W(110) precovered with 0.5 ML O in threefold hollow sites (2×1), with 10.6 F/nm² then adsorbed, cell area 1.13 nm² / r²SCAN+rVV10 (remark: a rebuilt layer, which a real surface needn't reach) / mean Bader charge of lifted surface W bonded to 5 F from the added atoms, before modification 0.38 e / mean q_Bader(W) after modification, lifted surface W bonded to 5 added F atoms 3.41 e / W–O bond length before modification, averaged over the intact back bonds of raised surface W bonded to 5 added F 2.038 Å / avg. W–O backbond length, post-modification (intact bonds only, raised surface W with 5 added F attached) 1.914 Å
surface reaction Ni(CH2CHCH2)2* → Ni(CH2CHCH2)(CH2CHCH)* + H* on NiAl (110), Al/Ni-terminated, carrying 10.7 H per nm² beforehand, A = 0.94 nm² / RPBE//rev-vdW-DF2 (remark: the layer rearranges into a higher form than its reference, and a lower one may exist; the reactant is unbound in this method, so this means little) / forward barrier Ea,fwd, referenced to the adsorbed reactant 1.46 eV